DFT results

## GeBiTe3 in R-3
r2SCAN+D3(BJ) results
theoretical lowest direct bandgap: 0.625 eV

## ScNbCu$_{4}$Ga$_{2}$ in P4/mmm
DFT-PBEsol results
DOS within ~0.2 eV of E$_{F}$: 0.681 states/eV per atom

## W$_{6}$InSn in Pm$\bar{3}$
DFT-HSE06 results
DOS within ~0.2 eV of E$_{F}$: 0.417 states/eV per atom

## ScTaNi4Ga2 in P-6m2, no. 187
HISS results
DOS within ~0.2 eV of E$_{F}$: 0.446 states/eV per atom

## MgZnC in P$\bar{4}$3m
PET-OMat-S (machine-learned potential) results
highest Gamma-point phonon wavenumber of the calculated cell: 456.5 cm^-1
energy per atom referenced to the F$\bar{4}$3m atomic arrangement: 68.36 meV per atom

## LuAgMo2O8 in P-3m1
PET-MAD-S 1.6+D3(BJ) (machine-learned potential) results
volume per atom: 16.2 Å^3/atom

## Pd$_{2}$AgCu$_{2}$In in P$\bar{6}$m2, at a pressure of 16 GPa
HSE12s results
theoretical band gap E$_{g}$: 0.00 eV

## InTe$_{2}$ in P$\bar{3}$m1
DFT (LDA) results
remark: doubtful: it includes the strain energy of another functional's geometry
total-energy difference E − E_Cmcm: 34.06 meV per atom

## MoCu$_{3}$ in Pm$\bar{3}$n
EAM (force field) results
remark: doubtful
total-energy difference E − E_Pmmn: 124.7 meV per atom

## α-ThSi2-type lanthanum disilicide
DFT (LDA) results
volume per atom: 20.6 Å^3/atom

## TiZnCd2 in P4/mmm, no. 123
HSE03 results
lowest ω$_{opt}$(Γ) (< 0 if imaginary): 84.70 cm^-1

## Li$_{5}$BiO$_{5}$ in C2/m
TASK results
m$_{e}$*: 0.72 mₑ

## Ba$_{2}$SnTiO$_{6}$ in Fm$\bar{3}$m, -4.5% uniaxial deformation along [110]
GW (G0W0@PBE) results
theoretical band gap E$_{g}$: 4.79 eV

## Sn$_{4}$Ta$_{4}$TeSe$_{3}$ in I4mm, -1% (001) biaxial strain
rev-vdW-DF2 results
DOS within ~0.4 eV of E$_{F}$: 0.445 states/eV per atom

## Pb2ZnHgTe4 in P2/m, at 1.5 GPa
DFT-HSE06 results
theoretical band gap E$_{g}$: 0.00 eV

## Mg$_{2}$Sc$_{2}$Pd$_{3}$Pt$_{9}$ in Cm, Cm ordering, 42% unlike pairs
r2SCAN+SOC results
remark: doubtful: it includes the strain energy of another functional's geometry
energy per atom referenced to the I4/mmm atomic arrangement: -0.667 meV per atom